r²SCAN+rVV10, harmonic run on In4SbAs3 (space group P-43m) finished: r2SCAN+vdW rms vibrational amplitude of Sb per Cartesian direction at 298 K = 0.1064 angstrom
r²SCAN+rVV10, harmonic run on Ni7SbAs2 (space group I4/mmm) finished: r2SCAN+vdW rms vibrational amplitude of Sb per Cartesian direction at 298 K = 0.0708 angstrom
r²SCAN+rVV10, harmonic run on NiSbAs (space group Pmn21) finished: r2SCAN+vdW rms vibrational amplitude of Sb per Cartesian direction at 298 K = 0.0762 angstrom